Relaxed structures from a DFT study of these cases:
- a Si vacancy with added 3 H near the interface of SiO2 on the polar faces of 4H-SiC
- a Si vacancy near the interface of SiO2 on the polar faces of 4H-SiC

They can include metastable forms and reference structures, such as a clean host or a free molecule. Learned potentials proposed many of the starting structures, and made any amorphous part.

A periodic cell (C91H11O63Si119, net moment 1 μB), relaxed in r2SCAN:
284
Lattice="11.0972 0 0 -0.4268 11.089 0 -0.8096 0.6209 25.9901" pbc="T T T"
C 4.061 4.629 0.5
C 4.931 1.628 0.64
C 3.173 7.619 0.627
C 7.96 1.034 0.728
C 1.885 2.375 0.749
C 0.971 5.294 0.72
C 6.159 6.856 0.695
C 8.276 9.02 0.695
C 2.317 10.552 0.749
C 10.85 0.104 0.754
C 10.013 3.044 0.777
C 7.032 3.882 0.77
C 9.182 6.059 0.808
C 0.183 8.281 0.794
C 5.303 9.809 0.775
Si 3.624 2.891 1.226
Si 2.753 5.846 1.165
Si 6.595 2.167 1.341
Si 5.738 5.123 1.288
Si 7.854 7.314 1.346
Si 4.878 8.078 1.329
Si 1.895 8.811 1.336
Si 7.033 10.314 1.262
Si 1.458 0.654 1.37
Si 0.604 3.571 1.375
Si 8.736 4.31 1.383
Si -0.226 6.578 1.427
Si 9.982 9.492 1.369
Si 4.032 11.035 1.354
Si 9.632 1.357 1.486
C 2.748 5.835 3.119
C 6.592 2.142 3.228
C 3.617 2.89 3.154
C 5.726 5.103 3.188
C 7.873 7.311 3.228
C 4.876 8.064 3.212
C 1.902 8.797 3.225
C 7.031 10.303 3.184
C 4.032 11.028 3.233
C 1.466 0.66 3.251
C 9.599 1.379 3.321
C 0.616 3.6 3.253
C 8.733 4.347 3.255
C -0.224 6.563 3.281
C 9.997 9.512 3.251
Si 3.181 1.17 3.849
Si 5.306 3.378 3.835
Si 2.337 4.116 3.813
Si 7.436 5.586 3.849
Si 4.446 6.332 3.817
Si 1.493 7.064 3.844
Si 6.589 8.563 3.831
Si 6.168 0.42 3.854
Si 0.207 1.887 3.912
Si 8.295 2.623 3.883
Si 10.442 4.835 3.885
Si 9.579 7.796 3.882
Si 3.603 9.299 3.858
Si 0.615 10.018 3.873
Si 8.723 10.742 3.891
C 6.165 0.408 5.748
C 5.308 3.371 5.737
C 2.338 4.115 5.725
C 7.438 5.586 5.741
C 4.449 6.334 5.721
C 1.488 7.064 5.74
C 6.586 8.556 5.731
C 3.178 1.164 5.753
C 0.196 1.888 5.787
C 8.293 2.622 5.764
C 10.439 4.84 5.764
C 9.58 7.798 5.765
C 3.602 9.295 5.753
C 0.614 10.022 5.767
C 8.719 10.745 5.772
Si 1.475 0.66 6.399
Si 9.575 1.386 6.382
Si 6.58 2.129 6.373
Si 3.607 2.884 6.381
Si 0.635 3.619 6.376
Si 8.723 4.351 6.369
Si 5.724 5.102 6.356
Si 2.757 5.833 6.374
Si -0.221 6.569 6.368
Si 7.861 7.318 6.361
Si 4.879 8.058 6.365
Si 1.9 8.791 6.382
Si 10.004 9.523 6.397
Si 7.011 10.269 6.392
Si 4.031 11.018 6.384
C 8.726 4.348 8.246
C 5.72 5.103 8.239
C -0.219 6.573 8.245
C 7.857 7.323 8.237
C 1.471 0.662 8.291
C 9.572 1.382 8.254
C 6.575 2.12 8.256
C 3.607 2.878 8.281
C 0.639 3.619 8.255
C 2.751 5.83 8.27
C 4.878 8.056 8.26
C 1.895 8.792 8.271
C 10.002 9.526 8.283
C 7.009 10.273 8.284
C 4.026 11.014 8.282
Si 10.035 3.096 8.85
Si 6.987 3.851 8.837
Si 9.157 6.103 8.83
Si 7.869 0.913 8.913
Si 4.876 1.645 8.937
Si 1.904 2.392 8.924
Si 4.027 4.601 8.915
Si 1.045 5.337 8.91
Si 6.158 6.823 8.885
Si 3.172 7.557 8.901
Si 0.188 8.293 8.904
Si 8.287 9.036 8.91
Si 5.301 9.779 8.916
Si 2.324 10.515 8.915
Si -0.672 11.256 8.912
C 10.049 3.08 10.71
C 6.979 3.845 10.689
C 9.156 6.105 10.679
C 7.871 0.922 10.821
C 1.901 2.398 10.832
C 4.03 4.602 10.824
C 1.042 5.331 10.821
C 6.155 6.823 10.782
C 3.162 7.556 10.795
C 0.178 8.286 10.798
C 8.279 9.033 10.812
C 5.298 9.782 10.82
C 2.317 10.516 10.806
C -0.678 11.259 10.806
C 4.873 1.645 10.868
Si 8.73 4.339 11.109
Si 1.462 0.665 11.417
Si 5.763 5.088 11.393
Si -0.266 6.549 11.41
Si 7.871 7.279 11.4
Si 4.876 8.053 11.427
Si 1.881 8.791 11.423
Si 9.996 9.529 11.414
Si 7.006 10.283 11.44
Si 9.581 1.413 11.46
Si 6.598 2.162 11.453
Si 3.593 2.895 11.503
Si 0.598 3.61 11.461
Si 2.754 5.836 11.454
Si 4.012 10.993 11.481
C 8.751 4.29 12.832
C 1.463 0.667 13.276
C 5.817 5.075 13.276
C -0.286 6.518 13.317
C 7.958 7.151 13.284
C 4.68 7.997 13.285
C 1.845 8.795 13.304
C 9.99 9.539 13.289
C 7.009 10.397 13.314
C 9.585 1.429 13.445
C 6.606 2.194 13.388
C 0.565 3.611 13.419
C 2.773 5.843 13.36
C 4.007 10.987 13.409
C 3.575 2.915 13.471
H 7.152 7.735 13.727
H 6.717 9.418 13.702
Si 7.651 5.373 13.81
Si 8.361 2.846 13.894
Si 10.196 4.768 13.863
Si 4.557 6.286 13.928
Si 1.418 7.06 13.908
Si 9.588 7.792 13.882
Si 0.59 10.039 13.902
Si 6.145 0.47 13.969
Si 3.148 1.145 13.971
Si 0.218 1.865 14.004
Si 5.338 3.419 13.968
Si 3.523 9.233 14.037
Si 8.717 10.765 13.959
Si 2.241 4.186 14.052
C 8.724 4.361 15.16
H 1.274 7.138 15.357
O 9.547 7.928 15.514
O 6.059 0.427 15.595
O 2.951 1.019 15.606
O 5.508 3.63 15.602
O 4.797 6.176 15.559
O 0.658 10.207 15.552
O 8.719 10.5 15.594
O 0.426 1.656 15.669
O 2 4.487 15.672
O 3.358 8.962 15.668
O 7.077 8.447 15.988
H 6.354 9.065 16.127
Si 1.525 0.541 16.238
H 8.7 4.405 16.245
Si 8.59 9.012 16.25
Si 5.196 4.925 16.525
H 10.4 1.771 17.092
Si 2.413 5.143 17.105
O 2.478 6.761 17.111
Si 3.111 8.258 17.128
Si 6.217 0.786 17.151
O 7.445 1.815 17.323
O 3.893 4.575 17.419
O 6.289 5.288 17.654
O 4.88 1.486 17.751
O 4.584 8.21 17.799
O 8.995 9.012 17.802
O 1.224 11.5 17.84
O 10.013 1.543 17.95
O 6.081 10.432 17.861
O 2.119 9.111 18.084
O 1.51 4.597 18.333
Si 8.61 2.172 18.392
O 8.733 3.792 18.535
O 8.987 6.502 18.716
Si 5.62 9.091 18.666
Si 8.483 8.025 18.978
O 6.867 8.143 19.038
Si 1.495 10.329 18.956
Si 4.561 2.239 19.158
O 2.997 2.614 19.297
Si 5.895 5.061 19.251
O 5.492 3.508 19.43
Si 8.715 5.1 19.495
Si 1.886 3.72 19.66
H 4.848 5.968 19.712
O 0.095 10.02 19.69
O 8.166 1.456 19.778
O 4.895 9.571 20.009
O 7.236 5.263 20.135
O 0.529 3.016 20.198
O 2.534 10.68 20.171
O 4.992 1.178 20.292
O 9.095 8.568 20.359
O 9.804 4.887 20.662
Si 4.08 10.783 20.682
O 2.437 4.673 20.881
Si -0.973 9.706 20.862
Si 8.678 1.177 21.282
Si -0.512 3.618 21.301
O 9.269 11.002 21.321
O 9.526 2.49 21.729
O 1.052 6.717 21.758
O -0.195 9.062 22.129
O 7.36 0.939 22.215
Si 1.655 5.267 22.178
O 4.524 10.688 22.236
O 0.418 4.231 22.502
Si 0.201 7.647 22.776
Si 5.635 11.535 23.077
O 9.966 6.806 23.204
O 2.539 5.529 23.507
O 5.236 1.585 23.839
O 8.835 4.458 24.091
O 1.145 7.895 24.073
O 4.091 3.698 24.216
O 9.767 2.029 24.311
O 5.087 5.983 24.31
O 3.94 8.175 24.267
O 6.678 8.244 24.272
O 2.384 10.103 24.326
O 8.712 10.37 24.327
O 6.167 10.654 24.309
O 0.001 11.238 24.326
O 2.629 1.57 24.356
Si 9.59 5.876 24.466
Si 3.68 5.177 24.606
Si 4.075 2.204 24.748
Si 5.325 7.507 24.818
Si 2.446 8.552 24.771
Si 7.32 9.666 24.833
Si 1.501 11.31 24.896
Si 9.634 11.622 24.881
Si 8.8 3.119 25.039
O 7.449 2.135 25.32
O -0.096 5.656 25.28
O 8.545 6.759 25.349
H 0.993 3.007 25.644
H 6.254 4.491 25.665
H -0.647 8.856 25.689
H 4.46 10.438 25.672

A periodic cell (C91H11O63Si119, charge +1), relaxed in r2SCAN:
284
Lattice="11.0972 0 0 -0.4268 11.089 0 -0.8096 0.6209 25.9901" pbc="T T T"
C 4.064 4.631 0.506
C 4.933 1.63 0.648
C 3.177 7.62 0.634
C 7.964 1.035 0.734
C 0.974 5.295 0.725
C 6.163 6.857 0.702
C 8.28 9.021 0.703
C 10.853 0.106 0.762
C 1.888 2.376 0.756
C 10.015 3.045 0.784
C 7.035 3.883 0.777
C 9.186 6.059 0.814
C 0.187 8.283 0.802
C 5.306 9.81 0.782
C 2.321 10.554 0.755
Si 3.627 2.893 1.23
Si 2.757 5.848 1.167
Si 6.597 2.168 1.345
Si 5.741 5.124 1.292
Si 4.882 8.08 1.333
Si 1.899 8.813 1.34
Si 7.036 10.316 1.266
Si 1.461 0.655 1.374
Si 0.607 3.572 1.379
Si 8.739 4.31 1.387
Si -0.223 6.58 1.433
Si 7.856 7.316 1.351
Si 9.986 9.494 1.374
Si 4.035 11.037 1.358
Si 9.635 1.358 1.491
C 2.751 5.836 3.126
C 6.595 2.143 3.236
C 3.62 2.891 3.162
C 5.73 5.104 3.195
C 7.877 7.311 3.236
C 4.88 8.065 3.219
C 1.905 8.799 3.232
C 7.035 10.304 3.191
C 4.036 11.029 3.241
C 1.469 0.661 3.258
C 9.602 1.38 3.33
C 0.619 3.601 3.261
C 8.736 4.348 3.263
C -0.221 6.564 3.288
C 10.001 9.514 3.259
Si 5.309 3.379 3.838
Si 2.341 4.117 3.816
Si 4.449 6.333 3.819
Si 1.497 7.065 3.847
Si 6.593 8.564 3.834
Si 6.171 0.421 3.858
Si 3.184 1.171 3.852
Si 0.21 1.888 3.917
Si 8.299 2.625 3.887
Si 10.445 4.836 3.889
Si 7.439 5.586 3.852
Si 9.582 7.797 3.887
Si 3.607 9.3 3.861
Si 0.619 10.02 3.876
Si 8.726 10.744 3.896
C 5.312 3.372 5.744
C 2.342 4.116 5.733
C 7.442 5.588 5.749
C 4.453 6.335 5.728
C 1.492 7.066 5.748
C 6.59 8.558 5.739
C 6.169 0.409 5.756
C 3.182 1.164 5.761
C 0.2 1.889 5.795
C 8.296 2.623 5.773
C 10.442 4.841 5.772
C 9.584 7.8 5.773
C 3.606 9.296 5.76
C 0.618 10.023 5.776
C 8.723 10.747 5.781
Si 1.479 0.661 6.403
Si 9.579 1.387 6.386
Si 6.585 2.13 6.377
Si 3.611 2.884 6.384
Si 0.639 3.62 6.379
Si 8.727 4.352 6.373
Si 5.729 5.102 6.357
Si 2.761 5.833 6.373
Si -0.218 6.57 6.371
Si 7.865 7.319 6.364
Si 4.884 8.059 6.364
Si 1.904 8.792 6.382
Si 10.008 9.524 6.4
Si 7.015 10.27 6.395
Si 4.035 11.019 6.387
C 5.724 5.103 8.247
C 7.861 7.325 8.246
C 1.475 0.663 8.299
C 9.576 1.383 8.264
C 6.579 2.121 8.266
C 3.611 2.877 8.29
C 0.642 3.62 8.263
C 8.73 4.349 8.256
C 2.755 5.83 8.277
C -0.216 6.575 8.253
C 4.883 8.058 8.267
C 1.897 8.795 8.28
C 10.005 9.528 8.292
C 7.013 10.274 8.294
C 4.03 11.015 8.29
Si 6.992 3.852 8.842
Si 9.161 6.104 8.834
Si 7.873 0.914 8.92
Si 4.88 1.646 8.942
Si 1.907 2.393 8.928
Si 10.039 3.097 8.855
Si 4.031 4.599 8.916
Si 1.047 5.337 8.911
Si 6.162 6.822 8.884
Si 3.176 7.556 8.891
Si 0.191 8.293 8.906
Si 8.291 9.037 8.915
Si 5.305 9.782 8.916
Si 2.327 10.519 8.918
Si -0.668 11.258 8.917
C 10.052 3.082 10.721
C 6.982 3.845 10.699
C 9.157 6.107 10.688
C 7.875 0.922 10.832
C 1.905 2.401 10.841
C 4.033 4.603 10.83
C 1.042 5.332 10.827
C 6.157 6.821 10.79
C 3.15 7.554 10.799
C 0.18 8.288 10.804
C 8.283 9.034 10.822
C 5.301 9.784 10.83
C 2.321 10.52 10.814
C -0.674 11.262 10.815
C 4.876 1.646 10.88
Si 8.732 4.341 11.116
Si 1.464 0.67 11.423
Si 5.764 5.086 11.397
Si -0.263 6.552 11.417
Si 7.875 7.283 11.408
Si 4.88 8.056 11.405
Si 1.881 8.802 11.423
Si 10.001 9.535 11.421
Si 9.584 1.415 11.469
Si 6.602 2.162 11.463
Si 3.595 2.895 11.511
Si 0.601 3.611 11.468
Si 2.753 5.831 11.451
Si 7.013 10.285 11.45
Si 4.013 10.996 11.489
C 8.758 4.288 12.841
C 1.47 0.672 13.284
C 5.825 5.07 13.282
C -0.286 6.519 13.326
C 7.955 7.149 13.292
C 4.592 7.967 13.258
C 1.847 8.79 13.303
C 10 9.537 13.296
C 7.014 10.393 13.326
C 6.613 2.193 13.4
C 0.572 3.616 13.426
C 2.769 5.854 13.356
C 4.013 10.99 13.42
C 9.592 1.431 13.456
C 3.582 2.918 13.483
H 6.733 9.417 13.729
Si 7.659 5.372 13.825
H 7.155 7.736 13.75
Si 8.367 2.845 13.908
Si 10.201 4.768 13.876
Si 1.416 7.062 13.921
Si 9.588 7.796 13.897
Si 0.594 10.056 13.918
Si 6.155 0.473 13.989
Si 3.15 1.15 13.987
Si 0.225 1.868 14.018
Si 5.345 3.414 13.986
Si 4.569 6.26 13.95
Si 8.724 10.77 13.977
Si 2.248 4.18 14.07
Si 3.518 9.259 14.073
C 8.73 4.363 15.171
H 1.284 7.143 15.37
O 9.544 7.929 15.524
O 6.059 0.428 15.609
O 2.958 1.019 15.618
O 5.516 3.638 15.614
O 4.805 6.18 15.569
O 0.668 10.213 15.562
O 8.733 10.501 15.605
O 0.437 1.663 15.677
O 2.002 4.501 15.678
O 3.359 8.961 15.683
O 7.075 8.464 15.976
H 6.361 9.072 16.193
Si 1.531 0.547 16.259
H 8.705 4.407 16.257
Si 8.59 9.014 16.267
Si 5.201 4.927 16.549
H 10.414 1.801 17.123
Si 2.41 5.146 17.124
O 2.476 6.765 17.116
Si 6.223 0.784 17.17
Si 3.111 8.259 17.156
O 7.458 1.807 17.328
O 3.89 4.578 17.424
O 6.289 5.297 17.673
O 4.888 1.488 17.764
O 4.589 8.206 17.807
O 8.987 9.011 17.815
O 6.08 10.422 17.865
O 1.227 11.504 17.856
O 10.02 1.546 17.968
O 2.121 9.12 18.098
O 1.507 4.593 18.342
Si 8.613 2.172 18.408
O 8.729 3.794 18.538
O 8.986 6.502 18.724
Si 5.618 9.089 18.687
Si 8.482 8.022 18.996
Si 1.493 10.334 18.979
O 6.865 8.139 19.051
Si 4.564 2.239 19.173
O 3 2.616 19.299
Si 5.9 5.063 19.275
O 5.495 3.51 19.437
Si 8.721 5.099 19.506
Si 1.887 3.718 19.674
H 4.85 5.968 19.734
O 0.089 10.02 19.696
O 8.163 1.456 19.789
O 4.882 9.571 20.018
O 0.533 3.01 20.21
O 7.244 5.263 20.152
O 2.529 10.685 20.192
O 4.992 1.178 20.305
O 9.094 8.568 20.374
O 9.816 4.885 20.665
Si 4.077 10.785 20.701
O 2.44 4.674 20.887
Si -0.974 9.708 20.876
Si 8.678 1.178 21.294
Si -0.507 3.616 21.313
O 9.269 11.004 21.331
O 9.525 2.492 21.737
O 1.055 6.72 21.764
O -0.19 9.066 22.138
O 7.361 0.94 22.226
Si 1.658 5.269 22.186
O 4.528 10.686 22.25
O 0.423 4.232 22.512
Si 0.205 7.649 22.784
Si 5.638 11.536 23.09
O 9.969 6.808 23.21
O 2.542 5.533 23.514
O 5.239 1.586 23.85
O 8.836 4.46 24.099
O 1.149 7.896 24.081
O 4.095 3.7 24.223
O 9.77 2.03 24.317
O 5.092 5.983 24.318
O 3.945 8.177 24.274
O 6.685 8.244 24.28
O 2.39 10.105 24.334
O 8.717 10.37 24.334
O 6.17 10.655 24.323
O 0.004 11.238 24.333
O 2.631 1.573 24.364
Si 9.592 5.878 24.471
Si 3.684 5.18 24.61
Si 4.076 2.206 24.754
Si 5.33 7.508 24.822
Si 2.451 8.554 24.775
Si 7.325 9.665 24.838
Si 1.504 11.312 24.9
Si 9.637 11.623 24.885
Si 8.803 3.12 25.044
O 7.452 2.136 25.328
O -0.093 5.658 25.289
O 8.552 6.763 25.358
H 0.997 3.009 25.651
H 6.257 4.492 25.672
H -0.643 8.856 25.697
H 4.463 10.44 25.679

A periodic cell (C91H11O63Si119, charge +2, net moment 1 μB), relaxed in r2SCAN:
284
Lattice="11.0972 0 0 -0.4268 11.089 0 -0.8096 0.6209 25.9901" pbc="T T T"
C 4.064 4.632 0.516
C 3.178 7.62 0.644
C 7.964 1.036 0.747
C 4.935 1.632 0.658
C 0.975 5.297 0.737
C 6.163 6.858 0.713
C 8.28 9.022 0.712
C 10.853 0.107 0.772
C 1.889 2.378 0.768
C 10.016 3.046 0.796
C 7.036 3.884 0.789
C 9.187 6.061 0.827
C 0.186 8.284 0.814
C 5.308 9.81 0.794
C 2.321 10.555 0.766
Si 3.629 2.895 1.237
Si 2.757 5.849 1.175
Si 5.742 5.125 1.299
Si 4.883 8.079 1.34
Si 1.9 8.813 1.346
Si 7.037 10.316 1.275
Si 1.462 0.656 1.38
Si 6.598 2.17 1.353
Si 0.607 3.574 1.387
Si 8.741 4.311 1.397
Si -0.222 6.58 1.441
Si 7.858 7.316 1.358
Si 9.986 9.495 1.381
Si 4.037 11.038 1.364
Si 9.636 1.36 1.5
C 2.752 5.836 3.141
C 6.597 2.145 3.249
C 3.621 2.893 3.174
C 5.732 5.105 3.209
C 7.878 7.311 3.249
C 4.882 8.065 3.232
C 1.906 8.798 3.242
C 7.036 10.305 3.206
C 1.469 0.663 3.268
C 9.603 1.383 3.343
C 0.619 3.603 3.274
C 8.737 4.349 3.279
C -0.221 6.564 3.302
C 10.001 9.515 3.27
C 4.037 11.03 3.251
Si 5.311 3.38 3.845
Si 2.339 4.117 3.824
Si 4.451 6.332 3.828
Si 6.596 8.563 3.842
Si 6.173 0.424 3.864
Si 3.185 1.172 3.854
Si 0.211 1.889 3.923
Si 8.3 2.626 3.897
Si 10.446 4.837 3.898
Si 7.44 5.587 3.861
Si 1.496 7.065 3.854
Si 9.583 7.797 3.892
Si 3.608 9.3 3.864
Si 0.62 10.02 3.878
Si 8.728 10.746 3.903
C 2.337 4.114 5.75
C 4.456 6.331 5.745
C 6.171 0.414 5.771
C 3.183 1.164 5.766
C 0.2 1.89 5.809
C 8.297 2.626 5.792
C 5.313 3.373 5.758
C 10.441 4.841 5.792
C 7.444 5.587 5.769
C 1.488 7.065 5.763
C 9.585 7.799 5.786
C 6.594 8.556 5.755
C 3.607 9.296 5.768
C 0.62 10.023 5.781
C 8.726 10.752 5.796
Si 1.482 0.659 6.399
Si 9.581 1.393 6.398
Si 6.585 2.136 6.388
Si 3.61 2.882 6.381
Si 0.634 3.617 6.393
Si 8.728 4.353 6.385
Si 5.732 5.098 6.369
Si 2.759 5.834 6.377
Si -0.222 6.57 6.382
Si 7.87 7.317 6.373
Si 4.883 8.06 6.366
Si 1.904 8.792 6.384
Si 10.012 9.525 6.397
Si 7.016 10.273 6.394
Si 4.035 11.02 6.386
C 1.479 0.66 8.3
C 9.58 1.394 8.293
C 6.583 2.132 8.295
C 3.61 2.875 8.292
C 0.632 3.615 8.296
C 8.731 4.349 8.287
C 5.732 5.096 8.279
C 2.753 5.831 8.283
C -0.225 6.57 8.281
C 7.871 7.318 8.274
C 4.88 8.059 8.271
C 1.898 8.791 8.285
C 10.01 9.528 8.293
C 7.013 10.276 8.296
C 4.032 11.017 8.295
Si 7.873 0.911 8.919
Si 4.879 1.645 8.939
Si 1.911 2.385 8.921
Si 10.023 3.11 8.894
Si 7.014 3.856 8.879
Si 4.021 4.597 8.903
Si 1.051 5.338 8.914
Si 9.16 6.084 8.868
Si 6.157 6.831 8.877
Si 3.175 7.558 8.899
Si 0.194 8.294 8.905
Si 8.296 9.047 8.897
Si 5.304 9.783 8.914
Si 2.33 10.514 8.915
Si -0.66 11.255 8.908
C 7.876 0.919 10.836
C 1.916 2.387 10.835
C 10.031 3.099 10.816
C 7.016 3.855 10.789
C 4.011 4.595 10.822
C 1.046 5.33 10.834
C 9.154 6.075 10.773
C 6.154 6.833 10.783
C 3.164 7.557 10.804
C 0.184 8.284 10.811
C 8.291 9.056 10.807
C 5.301 9.786 10.825
C 2.325 10.514 10.814
C -0.66 11.254 10.808
C 4.878 1.647 10.887
Si 8.746 4.333 11.288
Si 5.72 5.099 11.33
Si 7.87 7.327 11.336
Si 1.476 0.657 11.418
Si 9.593 1.375 11.449
Si 0.639 3.6 11.446
Si -0.242 6.558 11.413
Si 4.87 8.068 11.427
Si 1.889 8.795 11.428
Si 10.011 9.53 11.412
Si 7 10.284 11.443
Si 6.597 2.141 11.459
Si 3.598 2.888 11.51
Si 2.75 5.845 11.454
Si 4.013 10.99 11.489
C 8.668 4.365 13.212
C 5.704 5.097 13.234
C 1.475 0.663 13.279
C -0.268 6.531 13.342
C 7.934 7.268 13.255
C 4.672 8.015 13.284
C 1.85 8.803 13.311
C 10.003 9.527 13.291
C 7.004 10.397 13.319
C 9.615 1.374 13.411
C 6.597 2.173 13.412
C 0.62 3.579 13.375
C 2.749 5.85 13.368
C 4.003 10.987 13.419
C 3.593 2.916 13.5
Si 7.391 5.6 13.49
H 7.14 7.888 13.663
H 6.679 9.441 13.733
Si 8.346 2.615 13.893
Si 10.431 4.792 13.857
Si 4.483 6.326 13.938
Si 1.439 7.09 13.937
Si 9.603 7.808 13.899
Si 0.601 10.042 13.916
Si 6.127 0.439 13.997
Si 3.152 1.138 13.995
Si 0.241 1.843 14.011
Si 5.344 3.417 13.991
Si 8.717 10.719 13.964
Si 2.267 4.186 14.069
Si 3.521 9.244 14.059
C 9.052 4.055 14.881
H 1.275 7.16 15.384
O 4.798 6.191 15.542
O 9.519 7.901 15.518
O 6.056 0.417 15.61
O 2.949 1.013 15.621
O 5.636 3.703 15.585
H 8.45 4.635 15.591
O 0.65 10.211 15.559
O 8.714 10.47 15.591
O 0.435 1.661 15.663
O 1.938 4.509 15.663
O 3.353 8.953 15.676
O 7.071 8.398 15.945
H 6.299 8.895 16.229
Si 1.523 0.537 16.265
Si 8.56 8.991 16.271
Si 5.2 4.957 16.536
Si 2.4 5.137 17.114
O 2.498 6.754 17.109
Si 6.235 0.766 17.176
H 10.441 1.847 17.152
Si 3.116 8.261 17.155
O 7.474 1.792 17.3
O 3.878 4.528 17.343
O 6.269 5.345 17.664
O 4.899 1.478 17.751
O 4.601 8.214 17.793
O 8.966 9.006 17.811
O 6.103 10.41 17.87
O 1.218 11.497 17.856
O 10.025 1.55 17.97
O 2.123 9.116 18.096
O 1.516 4.589 18.341
Si 8.615 2.182 18.396
O 8.721 3.81 18.466
O 8.989 6.502 18.699
Si 5.62 9.088 18.701
Si 8.478 8.013 19.003
Si 1.491 10.327 18.986
O 6.86 8.126 19.055
Si 4.574 2.235 19.161
O 3.014 2.624 19.286
Si 5.907 5.066 19.273
O 5.512 3.509 19.387
Si 8.733 5.091 19.473
Si 1.897 3.716 19.681
H 4.846 5.953 19.742
O 0.088 10.006 19.695
O 8.156 1.488 19.783
O 4.873 9.571 20.02
O 7.26 5.254 20.13
O 0.549 2.995 20.209
O 2.53 10.691 20.188
O 5.001 1.177 20.292
O 9.096 8.557 20.372
O 9.829 4.861 20.622
Si 4.076 10.791 20.706
O 2.444 4.681 20.886
Si -0.978 9.703 20.88
Si 8.673 1.184 21.289
Si -0.497 3.606 21.306
O 9.255 11.002 21.305
O 9.534 2.488 21.735
O 1.054 6.725 21.767
O -0.198 9.067 22.144
O 7.357 0.945 22.219
Si 1.659 5.276 22.189
O 4.527 10.697 22.251
O 0.423 4.236 22.502
Si 0.203 7.651 22.792
Si 5.64 11.542 23.096
O 9.97 6.805 23.218
O 2.543 5.534 23.517
O 5.242 1.591 23.857
O 8.837 4.461 24.11
O 1.149 7.899 24.087
O 4.093 3.702 24.232
O 9.768 2.031 24.325
O 5.093 5.984 24.328
O 3.945 8.178 24.284
O 6.685 8.245 24.29
O 2.391 10.107 24.343
O 8.718 10.371 24.343
O 6.173 10.657 24.323
O 0.005 11.24 24.342
O 2.633 1.574 24.374
Si 9.593 5.879 24.483
Si 3.683 5.182 24.616
Si 4.078 2.208 24.762
Si 5.331 7.509 24.831
Si 2.451 8.555 24.783
Si 7.326 9.667 24.845
Si 1.505 11.313 24.909
Si 9.637 11.625 24.893
Si 8.802 3.122 25.053
O 7.453 2.135 25.341
O -0.092 5.656 25.299
O 8.553 6.764 25.369
H 0.997 3.011 25.662
H 6.259 4.494 25.684
H -0.644 8.856 25.708
H 4.467 10.439 25.69
